First-principles data

[DD-r²SCAN] zinc-blende GaAs (F-43m), Sb on Ga's site, in its lowest form at each charge: E(1+/0) - E_VBM = 1.09 eV, d(ET − EV)/dp, +1/0 level = 19 meV/GPa, pressure coefficient of EC − ε(+1/0) = 95 meV/GPa
[HISS] monoclinic hafnium(IV) oxide (P21/c), defect pair of a tantalum-on-hafnium substitution and a barium-on-hafnium substitution, total magnetic moment 1 μB for q = +2 and 0 μB for q = +1 (remark: the host itself traps this carrier about as well; this method missed its lab check): E(2+/1+) - E_VBM = 1.01 eV, E_CBM - E(2+/1+) = 5.56 eV